{"compound": "Zr2Mo2CrC5", "space_group": "R3m", "system": "+2% uniaxial strain along [0001], other dimensions held", "method": "PBEsol", "total magnetic moment per atom [μ_B/atom]": 0.18}
{"compound": "EuOBr", "space_group": "P4/nmm", "system": "+2.4% uniaxial strain along [001]", "method": "HSE06+D3(BJ)", "total magnetic moment per atom [μ_B/atom]": 2.00}
{"compound": "vanadium molybdenum manganese germanide VMoMnGe", "space_group": "F-43m", "method": "r2SCAN", "remark": "not the ground state; doubtful", "total magnetic moment per atom [μ_B/atom]": 0.50}
{"compound": "titanium indium aluminum oxide TiIn2AlO6", "space_group": "R3", "system": "-2% biaxial strain in the (0001) plane", "method": "PBEsol", "total magnetic moment per atom [μ_B/atom]": 0.07}